bare Ir(111), surface Ir atom (bonded to 9 Ir, and to C of the adsorbate; 0.1 Å above the adsorbate-free surface's top heavy atom; one of 2 alike) beside reacted GaMe3 (split into CH3Ga (on Ir) and 2 × CH3 (on Ir)), coverage 0.98 per nm² by r2SCAN on r2SCAN+rVV10 geometries (remark: other products may be lower) => ground-state Bader charge of Ir 0.08 e, QTAIM charge of Ir in the presence of the core hole, including the hole's charge -0.10 e